DFT results

Formula; Symmetry; Method; Electron band mass [m_0]
Ca3TeS2; Immm; r2SCAN+rVV10; 0.42
C5H6O3; P21/c; r2SCAN+rVV10; 12.00
GaSnCl3; R-3; r2SCAN+rVV10; 0.92
Cs2Hg2GeBr4; I4/mmm; r2SCAN+rVV10; 0.09
C22H36MnN6O12; P-1; r2SCAN+rVV10; 5.40
Ba2LaGaSe5; Cmc21; r2SCAN+rVV10; 0.29
Sc2OSe2; C2/m; r2SCAN; 1.30
CaRhIO6; P-31c; r2SCAN; 1.20